Crystal & System & Method & Remark & log10 of the uptake rate ratio of Pt(111) to SiO2 at 150 °C & log10 of the uptake rate ratio of Pt(111) to SiO2 at 250 °C & log10 of the uptake rate ratio of Pt(111) to SiO2 at 350 °C \\
\hline
pair of bare Pt(111) and, as its reference, amorphous SiO2 with 4.1 OH/nm² & initial uptake of bis(cyclopentadienyl)ruthenium with no inhibitor, precursor at 10 Pa & transition-state theory on optB88-vdW//r2SCAN+rVV10 (no better than guessing on published processes) & r2SCAN+rVV10 missed its lab check on sticking probabilities; first steps on ideal surfaces, not a film's selectivity; one patch of a glass that a learned potential made; the slab has a lower form; this approach missed its lab check on selectivity; uptake on Pt(111) may be too high & 14.4 & 11.6 & 9.6 \\